{"compound": "trigonal HfSiC2", "space_group": "P3m1, #156", "system": "-0.5% uniaxial strain along [0001]", "method": "OFR2", "energy difference ΔE with respect to the unstrained lattice [meV atom⁻¹]": 0.192, "uniaxial normal stress (compression negative) [GPa]": -0.824}
{"compound": "orthorhombic GeSi3", "space_group": "Pmma, #51", "system": "+2% uniaxial strain along [100]", "method": "r2SCAN", "energy difference ΔE with respect to the unstrained lattice [meV atom⁻¹]": 4.094, "uniaxial normal stress (compression negative) [GPa]": 3.199}
{"compound": "rhombohedral MgAl2SnO6", "space_group": "R3, #146", "system": "+0.5% biaxial strain in the (0001) plane", "method": "PBEsol", "energy difference ΔE with respect to the unstrained lattice [meV atom⁻¹]": 0.688, "⟨σ∥⟩ (tension positive) [GPa]": 2.244}
{"compound": "Cu4Zn2Si2Se5S3", "space_group": "P1", "system": "+4.5% shear strain between [001] and [100]", "method": "r2SCAN", "energy difference ΔE with respect to the unstrained lattice [meV atom⁻¹]": 3.625, "shearing stress (τ) [GPa]": 1.296}